DFT results

gaseous POF⁻, doublet, anion of: fluorooxophosphorus by ωB97X-D3(BJ) → zero-point vibrational energy (ZPVE) 0.132 eV
missing O atom with N added, near the boundary of amorphous Al2O3 on amorphous InGaZn4O7, z = 1.0 Å into amorphous InGaZn4O7, with z = 0 at interface 1 by HSE06 (remark: one site in one model; not checked against measurements) → E_bind of N (isolated-atom reference, positive = stable against loss of the atom), same charge 0 with and without the atom 4.77 eV
individual Fe atom on the (111) surface of Ni by RPBE (remark: the same calculation in r2SCAN+rVV10 missed its lab check on barriers) → activation energy for adatom hopping along the easiest direction 0.091 eV
Ta (space group Im-3m), in tension along [110], other stresses relaxed by r²SCAN (remark: past the first instability in r2SCAN) → lowest phonon frequency at 10% tensile strain (small-supercell wavevectors, translational modes excluded, negative if imaginary) -0.71 THz, lowest phonon frequency at 12.5% tensile strain (small-supercell wavevectors, translational modes excluded, negative if imaginary) -0.87 THz, lowest phonon frequency at 20% tensile strain (small-supercell wavevectors, translational modes excluded, negative if imaginary) -0.38 THz, lowest phonon frequency at 30% tensile strain (small-supercell wavevectors, translational modes excluded, negative if imaginary) -1.49 THz
bare GaAs (110) substrate, C atom (bonded to 3 H and Si; one of 3 alike) of intact adsorbed SiMe3(NMe2), adsorbed at an areal density of 0.74/nm² by HSE06 ΔSCF on r²SCAN+rVV10 geometries (remark: not checked against measurements) → ΔEB(C 1s) relative to C bound to one Si and 3 H in gaseous (CH3)3SiN(CH3)2 -0.14 eV
gaseous AlH2(vinyl) by PBE0-D3(BJ) → R(Al-H), central atom-ligand 1.586 Å, R(Al-C), central atom-ligand 1.937 Å, intrinsic atomic orbital charge on the central Al 0.81 e, central-atom Al charge from Bader charge analysis 2.25 e
Re adatom on suspended graphene with a double vacancy in which 4 of the edge carbons are substituted by N by r²SCAN+rVV10 (remark: not checked against measurements; leaving the opening costs more) → barrier to cross the sheet from its landing position 0.05 eV
reaction WClBr3(g) + e⁻ → WBr3⁺(g) + Cl⁻(g) + e⁻ by ωB97M-V//ωB97X-D3(BJ) (remark: not checked against measurements; a ground state's spin is unsure) → thermochemical reaction threshold ΔE(0 K) 8.36 eV
the aqueous cleavage of the Si-Br bond of Si(SiH3)3-Br (a cluster model of silicon after a halogen's etch) by HF2⁻, 3 further explicit waters, etchant at 1 mol/L, associative path by ωB97M-V/SMD//B3LYP-D4 (remark: this method missed its lab check) → Gibbs free energy change for forming the intermediate adduct from the separated reactants at 25 °C -24.0 kJ mol⁻¹, product-complex free energy at 25 °C, referenced to the free reactants -36.7 kJ mol⁻¹
isolated neutral N–Te atom pair, most stable electronic state found, E = 0 for the dissociated atoms by scalar-relativistic Hartree-Fock (remark: not checked against measurements) → V(r = 1 Å) 70.60 eV, V(r = 1.1 Å) 44.57 eV, V(r = 1.2 Å) 26.94 eV, V(r = 1.3 Å) 15.73 eV, V(r = 1.4 Å) 8.858 eV, V(r = 1.5 Å) 4.772 eV
the reaction Mo(NH)F2* → Mo(HF)NF* on Mo/N-terminated β-Mo2N(001) by harmonic transition-state theory on RPBE//rev-vdW-DF2 (remark: no saddle, and the path may rise further) → 200 °C forward rate constant, log10(k/s⁻¹) -5.2, 300 °C forward rate constant, log10(k/s⁻¹) -1.8, 400 °C forward rate constant, log10(k/s⁻¹) 0.6
amorphous InZnO_x (In/Zn = 1/3), O atom (bonded to 3 In and 1 Zn; 3.63 Å from the defect) at an O vacancy holding one H (charge +1; as H on metal; the missing O was bonded to 1 In and 3 Zn; nearest metals Zn at 2.0 Å, Zn at 2.0 Å, In at 2.4 Å, Zn at 2.4 Å and Zn at 3.2 Å) by r²SCAN (remark: such values missed their lab check; a learned potential made the glass) → oxygen-17 quadrupolar coupling C_Q 3.09 MHz, EFG asymmetry parameter η 0.82
Zr2Si (space group I4/mcm), Si on Zr's site paired with one Zr vacancy by RPBE (remark: the same calculation in r2SCAN missed its lab check on diffusion in compounds; its lowest form is Si vacancy plus 2 × Si on Zr's site) → effective defect formation energy in the stoichiometric compound at 300 °C 5.29 eV
Hf0.5Zr0.5O2:Gd (Pca2₁, 6.25% cation-site substitution, 1.56% of O sites vacant for charge balance), single-domain (111) epitaxial film at +1% in-plane biaxial strain, single Hf15Zr15Gd2O63 SQS, 1 ∥ long axis, 3 ∥ polarization defined relative to the fluorite phase by r²SCAN+rVV10 (remark: not checked against measurements) → stiffness coefficient C11 342 GPa, stiffness coefficient C22 373 GPa, stiffness coefficient C33 369 GPa, stiffness coefficient C23 119 GPa, stiffness coefficient C13 101 GPa, stiffness coefficient C12 130 GPa
splitting of chemisorbed (CH3)3CNH2 into adsorbed (CH3)3CNH and a hydrogen adatom on Al-terminated Al3Ta(110) by rev-vdW-DF2 → dTS(N-H), breaking bond 1.53 Å, magnitude of the TS imaginary frequency with the slab atoms held fixed 1295 cm⁻¹, total net Bader charge of the adsorbed species in the TS geometry -0.91 e, ΔZPE‡ (forward) -0.24 eV
SiO2 (amorphous, 1.4 free OH/nm²), one impact of a neutral 5 eV H atom, incident along the normal, aimed at a point 0.1 Å from the highest Si atom, on a line that passes 1.28 Å from O at the top and 1.96 Å from H 0.1 Å above the top, slab at 0 K by r²SCAN molecular dynamics (remark: not checked against measurements; one trajectory, not a mean; a learned potential made the glass) → no. of slab bonds still broken at the end 0.00
C2H2* → 2 CH* on the Si-terminated PtSi(011) surface (b < a < c) by rev-vdW-DF2 (remark: the surface itself rearranges) → dTS(C–C) of the breaking bond 2.00 Å, magnitude of the TS imaginary frequency with the slab atoms held fixed 316 cm⁻¹, total net Bader charge of the adsorbed species in the TS geometry -1.89 e, ΔZPE‡ (forward) -0.08 eV
Ir(EtCp)(cod) adsorbed on Si-terminated IrSi(011) (axes b < a < c), cod: 1,5-cyclooctadiene by detailed balance with unit sticking on rev-vdW-DF2 (remark: this method missed its lab check on binding energies) → log10 k_des (s⁻¹) at 200 °C 4.7, log10 k_des (s⁻¹) at 300 °C 7.1, log10 k_des (s⁻¹) at 400 °C 8.7
initially clean asymmetric-dimer Si(100)-p(2×2) with Cl added to a coverage of 13.5 × 10¹⁴ atoms/cm², recoil ejection of Cl from the surface, one trajectory with 5.748 eV imparted along the outward normal to the topmost atom, Cl, held to the surface by 1 Cl-Si bond, 1.18 nm² surface cell at 0 K by r²SCAN molecular dynamics → backward pull on the Cl atom 9.63 fs into the trajectory 2.90 eV/Å, backward pull on the Cl atom 21.14 fs into the trajectory 2.61 eV/Å, backward pull on the Cl atom 35.3 fs into the trajectory 2.04 eV/Å, backward pull on the Cl atom 50.11 fs into the trajectory 1.63 eV/Å, backward pull on the Cl atom 72.48 fs into the trajectory 0.77 eV/Å, backward pull on the Cl atom 104.28 fs into the trajectory 0.28 eV/Å
adsorbed layer of CH3CH(CH3)O on Al-terminated Al3Ti(110), simulation cell of 1.4 nm² in the surface plane by r²SCAN+rVV10//rev-vdW-DF2 (remark: not checked against measurements) → ΔEf per adsorbate at θ = 0.7 nm⁻² (ref. CH4(g), H2O(g), H2(g)) 0.76 eV, ΔEf per adsorbate at θ = 1.4 nm⁻² (ref. CH4(g), H2O(g), H2(g)) 0.74 eV, ΔEf per adsorbate at θ = 2.9 nm⁻² (ref. CH4(g), H2O(g), H2(g)) 0.77 eV, ΔEf per adsorbate at θ = 3.6 nm⁻² (ref. CH4(g), H2O(g), H2(g)) 0.77 eV, ΔEf per adsorbate at θ = 4.3 nm⁻² (ref. CH4(g), H2O(g), H2(g)) 0.83 eV, ΔEf per adsorbate at θ = 5.0 nm⁻² (ref. CH4(g), H2O(g), H2(g)) 1.04 eV
low-density amorphous InGaZnO4 (5.24 g/cm³), Zn atom (bonded to 4 O; 3.34 Å from the defect) at interstitial H (charge -1; as H on metal; nearest metals In at 1.8 Å, In at 1.9 Å, Zn at 2.8 Å, Zn at 3.0 Å and Zn at 3.3 Å) by r²SCAN (remark: not checked against measurements; a learned potential made the glass; usually not the lowest form at this charge; includes a lasting rearrangement of the glass; without the cell's charged background, about 0.2 eV higher per unit of positive charge; with the core hole its sign may differ) → initial-state Zn 1s binding energy relative to the average for zinc in the defect-free film -0.48 eV, defect-induced initial-state shift in the Zn 1s binding energy of the same atom -0.41 eV
isolated neutral Si–Cs atom pair, projectile: Cs, target: Si at rest, energy: lab frame, scattering: classical, potential: repulsive part, state: lowest found by scalar-relativistic r²SCAN (remark: not checked against measurements) → nuclear stopping cross-section εn at an incident energy of 573 eV 777 eV Å², nuclear stopping cross-section εn at an incident energy of 1720 eV 1310 eV Å², nuclear stopping cross-section εn at an incident energy of 5732 eV 2140 eV Å², nuclear stopping cross-section εn at an incident energy of 17197 eV 3020 eV Å²
amorphous Si3N4 with 4.3 NH2 and 4.3 NH per nm², carrying the product of Ru(tmm)(CO)3 → Ru(tmm)(CO)2* + CO, reaction Ru(tmm)(CO)2* + H2 → Ru(tmm)(CO)2(H2) (which leaves the surface), lateral cell area: 1.16 nm² by rev-vdW-DF2//r²SCAN+rVV10 (remark: not checked against measurements; its edge-sharing tetrahedra may be unusually reactive; one patch of a glass that a learned potential made; the slab has a lower form) → ΔE, separated reactants → adsorbed products 0.15 eV, overall reaction energy, separated reactants to separated products 0.76 eV, gaseous product desorption energy 0.61 eV
m-ZrO2 (011) slab in vacuum (P21/c, 8 cation layers), O-to-N exchange at 3:2, 1× per face per 38 Å² cell by one-shot HSE06 on r²SCAN+rVV10 orbitals and geometries (remark: not checked against measurements) → surface energy γ (mean of both faces, relative to the crystal and free NH3 and H2O at 0 K) 3.42 J/m^2, energy with respect to the bulk monoclinic (P21/c) phase and isolated NH3 and H2O molecules at 0 K 1011.2 meV per cation, reaction energy per 3 O replaced by 2 N in the bare film, consuming NH3 and releasing H2O (negative if favorable) 4.571 eV, IP − IP_bare (each from the bulk valence band edge and averaged over both faces) -0.46 eV
SiMe3(OEt) adsorbed on amorphous Si2N2O with 1.7 NH2, 3.4 OH and 3.4 NH per nm², associative (non-dissociative) adsorption at 0.85 nm⁻² by ωB97M-V//r²SCAN+rVV10 (remark: not checked against measurements; one small patch, and a learned potential made the glass; the surface is metastable, as it has a lower form) → energy of adsorption, negative when adsorption is favorable -0.86 eV
Na_Li at the 180° (11-20) DW in R3c-LiNbO3, Y domain wall, defect in charge state 0 at fractional (0.25, 0.25, 0.25) of the non-polar rhombohedral parent cell, 82 Å² of wall area per defect by r²SCAN+rVV10 → shortest bond length of Na at its most favourable position at the domain wall 2.16 Å, Bader charge of Na at its most stable site at the domain wall 0.86 e, distance from Na to its nearest bonded neighbor in the preferred domain 2.15 Å, Bader charge of Na in its preferred domain 0.86 e
gas-phase reaction of Mo(CO)5 with HI giving the oxidative-addition product MoHI(CO)5 by PBE0-D3(BJ)//ωB97X-D3(BJ) (remark: the same calculation in ωB97M-V missed its lab check on transition metals' reaction enthalpies) → enthalpy of reaction at 298 K -97.7 kJ mol⁻¹
an extra Al atom in amorphous SiOₓ with x = 1.5, charge +1, mean over cells' lowest sites by r²SCAN (remark: the glass is a bond-switching model) → net magnetic moment (spin) 0 Bohr magnetons
amorphous Ga2O3 (a-Ga2O3), O atom (bonded to 3 Ga; 3.43 Å from the defect) at interstitial H (charge -1; as H on metal; nearest metals Ga at 1.6 Å, Ga at 1.7 Å, Ga at 2.5 Å, Ga at 2.6 Å and Ga at 3.2 Å) by HSE06 on r²SCAN geometries (remark: such values missed their lab check; a learned potential made the glass; usually not the lowest form at this charge) → oxygen-17 quadrupolar coupling C_Q 5.68 MHz
dissociation of gaseous TiCl3(OCH2CF3) into TiCl3 and OCH2CF3 by PBE0-D3(BJ)//ωB97X-D3(BJ) (remark: not checked against measurements) → bond dissociation energy (BDE) at 0 K 3.84 eV
reaction Al(C2H5)(dmap)* → Al(dmap)* + C2H5* on Al/Ni-terminated NiAl(110), dmap: 1-dimethylamino-2-propoxide by harmonic transition-state theory on RPBE//rev-vdW-DF2 → 200 °C forward rate constant, log10(k/s⁻¹) 0.1, 300 °C forward rate constant, log10(k/s⁻¹) 2.3, 400 °C forward rate constant, log10(k/s⁻¹) 3.8, log10 of the reverse reaction rate per site in s⁻¹ at unit coverages and 300 °C 5.3
amorphous InGaO_x (In/Ga = 1/2), In atom (bonded to 6 O at 2.12 to 2.28 Å), defect-free, melt-quenched sample 1 by r²SCAN with semicore states (remark: such values missed their lab check, which had only other elements; a learned potential made the glass) → ¹¹⁵In quadrupole coupling C_Q (eQV_zz/h) 180 MHz